Within DD-r2SCAN, a Nb atom occupying a Hf lattice site paired with a F atom occupying an O lattice site in baddeleyite-type hafnia (in its lowest form at each charge) (remark: the supercell may bias an open shell's anisotropy; not checked against measurements) is found to have a change in formation energy per unit tensile biaxial strain in the (001) plane for charge state +1 with the Fermi level at the valence band maximum of 32 meV/% and a formation energy change per unit tensile strain under [100] uniaxial stress, q = +1, EF at the valence band maximum of 32 meV/%. Cl on O's site next to Zr on Al's site in alpha-Al2O3 (space group R-3c) (in its lowest form at each charge) was studied in HSE06 (remark: the spin is unsure; the supercell may bias an open shell's anisotropy; not checked against measurements), where its rate of change of formation energy with (001) in-plane biaxial tensile strain at charge 0 equals -659 meV/%, its dE_f/dε for uniaxial stress ∥ [100] (ε > 0 in tension, q = 0, min. over orientations) equals -249 meV/% and its strain derivative of the defect formation energy for uniaxial stress along [100] (tensile strain positive), charge state 0, maximum over defect orientations equals -209 meV/%. Within DD-r2SCAN, a Na atom occupying a Mg lattice site paired with a Na atom occupying a Mg lattice site in rock-salt magnesia (in its lowest form at each charge) (remark: the supercell may bias an open shell's anisotropy; not checked against measurements) is found to have a (dE_f/dε_∥)_min over orientations, (001) biaxial strain, tension positive, q = -1, EF = E_VBM of -183 meV/%, a (dE_f/dε_∥)_max over orientations, (001) biaxial strain, tension positive, q = -1, EF = E_VBM of -160 meV/%, a lowest slope of formation energy vs. tensile strain among defect orientations, uniaxial stress along [110], charge -1, Fermi level at the valence band maximum of -96 meV/% and a maximum strain derivative of the defect formation energy over orientations, uniaxial tension along [110], charge state -1, Fermi level at the VBM of -54 meV/%. Within DD-r2SCAN, a C atom occupying a N lattice site paired with a C atom occupying a N lattice site in sinoite (disilicon dinitride oxide) (in its lowest form at each charge) (remark: the supercell may bias an open shell's anisotropy; not checked against measurements) is found to have a rate of change of formation energy with (001) in-plane biaxial tensile strain at charge 0 of -94 meV/% and a dE_f/dε (uniaxial stress ∥ [100], tensile ε > 0, q = 0) of -14 meV/%. A Ta atom occupying a Sn lattice site paired with a N atom occupying an O lattice site in cassiterite (stannic oxide) (in its lowest form at each charge) was studied in r2SCAN (remark: the pair may not be bound; the supercell may bias an open shell's anisotropy; not checked against measurements), where its change in formation energy per unit tensile biaxial strain in the (001) plane for charge state +1 with the Fermi level at the valence band maximum equals -41 meV/% and its formation energy change per unit tensile strain under [100] uniaxial stress, q = +1, EF at the valence band maximum equals -8 meV/%. B on Si's site next to Ge on Si's site in beta-Si3N4 (space group P63/m) (in its lowest form at each charge) was studied in r2SCAN (remark: the supercell may bias an open shell's anisotropy; not checked against measurements), where its rate of change of formation energy with (001) in-plane biaxial tensile strain at charge 0 equals 11 meV/%, its dE_f/dε for uniaxial stress ∥ [100] (ε > 0 in tension, q = 0, min. over orientations) equals -8 meV/% and its strain derivative of the defect formation energy for uniaxial stress along [100] (tensile strain positive), charge state 0, maximum over defect orientations equals 16 meV/%. Within HSE06, a vacant Hf site paired with a Si-on-Hf antisite in zircon-type hafnium orthosilicate (in its lowest form at each charge) (remark: the supercell may bias an open shell's anisotropy; not checked against measurements) is found to have a change in formation energy per unit tensile biaxial strain in the (001) plane for charge state -1 with the Fermi level at the valence band maximum of -11 meV/%, a lowest slope of formation energy vs. tensile strain among defect orientations, uniaxial stress along [100], charge -1, Fermi level at the valence band maximum of -49 meV/% and a maximum strain derivative of the defect formation energy over orientations, uniaxial tension along [100], charge state -1, Fermi level at the VBM of 39 meV/%. Within r2SCAN, Li in an interstitial position paired with a B atom occupying a Si lattice site in quartz (silicon dioxide) (space group P3_221, trigonal) (in its lowest form at each charge) (remark: the supercell may bias an open shell's anisotropy; not checked against measurements) is found to have a change in formation energy per unit tensile biaxial strain in the (001) plane for charge state +1 with the Fermi level at the valence band maximum of -15 meV/%, a lowest slope of formation energy vs. tensile strain among defect orientations, uniaxial stress along [100], charge +1, Fermi level at the valence band maximum of -42 meV/% and a maximum strain derivative of the defect formation energy over orientations, uniaxial tension along [100], charge state +1, Fermi level at the VBM of 22 meV/%. Within DD-r2SCAN, a Hf atom occupying a Ga lattice site paired with a Ca atom occupying a Ga lattice site in monoclinic gallium(III) oxide (in its lowest form at each charge) (remark: the supercell may bias an open shell's anisotropy; not checked against measurements) is found to have a change in formation energy per unit tensile biaxial strain in the (001) plane for charge state +1 with the Fermi level at the valence band maximum of -367 meV/% and a formation energy change per unit tensile strain under [100] uniaxial stress, q = +1, EF at the valence band maximum of -81 meV/%. Within DD-r2SCAN, a F self-interstitial paired with a F self-interstitial in CaF2 (calcium fluoride) (space group Fm-3m, cubic) (in its lowest form at each charge) (remark: the spin is unsure; the supercell may bias an open shell's anisotropy; not checked against measurements) is found to have a (dE_f/dε_∥)_min over orientations, (001) biaxial strain, tension positive, q = +1, EF = E_VBM of -156 meV/%, a (dE_f/dε_∥)_max over orientations, (001) biaxial strain, tension positive, q = +1, EF = E_VBM of -148 meV/%, a lowest slope of formation energy vs. tensile strain among defect orientations, uniaxial stress along [110], charge +1, Fermi level at the valence band maximum of -58 meV/% and a maximum strain derivative of the defect formation energy over orientations, uniaxial tension along [110], charge state +1, Fermi level at the VBM of -24 meV/%. A vacant S site paired with a Cl atom occupying a S lattice site in zinc-blende ZnS (in its lowest form at each charge) was studied in HSE06 (remark: not checked against measurements), where its (dE_f/dε_∥)_min over orientations, (001) biaxial strain, tension positive, q = +1, EF = E_VBM equals 2 meV/%, its (dE_f/dε_∥)_max over orientations, (001) biaxial strain, tension positive, q = +1, EF = E_VBM equals 40 meV/%, its lowest slope of formation energy vs. tensile strain among defect orientations, uniaxial stress along [110], charge +1, Fermi level at the valence band maximum equals -13 meV/% and its maximum strain derivative of the defect formation energy over orientations, uniaxial tension along [110], charge state +1, Fermi level at the VBM equals 53 meV/%. Sr on Hf's site next to W on Hf's site in HfZrO4 (space group Pc) (an ordered alloy, in its lowest form at each charge) was studied in DD-r2SCAN (remark: the supercell may bias an open shell's anisotropy; not checked against measurements), where its change in formation energy per unit tensile biaxial strain in the (001) plane for charge state -1 with the Fermi level at the valence band maximum equals -163 meV/% and its formation energy change per unit tensile strain under [100] uniaxial stress, q = -1, EF at the valence band maximum equals -22 meV/%. Within r2SCAN, Nb on Zr's site next to Y on Zr's site in monoclinic ZrO2 (space group P21/c) (in its lowest form at each charge) (remark: the supercell may bias an open shell's anisotropy; not checked against measurements) is found to have a change in formation energy per unit tensile biaxial strain in the (001) plane for charge state -1 with the Fermi level at the valence band maximum of -99 meV/% and a formation energy change per unit tensile strain under [100] uniaxial stress, q = -1, EF at the valence band maximum of -64 meV/%. A Sr atom occupying a La lattice site paired with a F atom occupying an O lattice site in rhombohedral LAO (in its lowest form at each charge) was studied in DD-r2SCAN (remark: rough, as the host's stress is far from linear; the supercell may bias an open shell's anisotropy; depends on the cell's size; not checked against measurements), where its change in formation energy per unit tensile biaxial strain in the (001) plane for charge state +1 with the Fermi level at the valence band maximum equals 92 meV/%, its lowest slope of formation energy vs. tensile strain among defect orientations, uniaxial stress along [100], charge +1, Fermi level at the valence band maximum equals -45 meV/% and its maximum strain derivative of the defect formation energy over orientations, uniaxial tension along [100], charge state +1, Fermi level at the VBM equals 72 meV/%. A F atom occupying an O lattice site paired with an Al atom occupying a Ge lattice site in alpha-quartz germania (in its lowest form at each charge) was studied in HSEsol (remark: the supercell may bias an open shell's anisotropy; not checked against measurements), where its change in formation energy per unit tensile biaxial strain in the (001) plane for charge state +1 with the Fermi level at the valence band maximum equals 7 meV/%, its lowest slope of formation energy vs. tensile strain among defect orientations, uniaxial stress along [100], charge +1, Fermi level at the valence band maximum equals -2 meV/% and its maximum strain derivative of the defect formation energy over orientations, uniaxial tension along [100], charge state +1, Fermi level at the VBM equals 7 meV/%.